First-principles data

At the MACE-MPA-0 (machine-learned potential) level, neutral Geᵢ in ordered YNi₂Sn₀.₅Ge₁.₅ (space group P-4m2, No. 115) (30-atom supercell, referenced to the pure elements) shows an E_f of 1.78 eV.

According to GAM, neutral Au_Na in Na-Au-In compound Na₃AuIn₂ (space group Fd-3m, No. 227) (24-atom simulation cell) has a D(E) averaged from about 0.4 eV below to about 0.4 eV above E_F of 0.367 states/eV per atom.